Computed values

Compound, Symmetry, Method, Result
C2MgN2Se2, P21/c, r²SCAN, electron effective mass 1.25 m_e
Zr2VW3, P4/mmm, MACE-MPA-0 (machine-learned potential), average volume per atom 17.6 Å³ per atom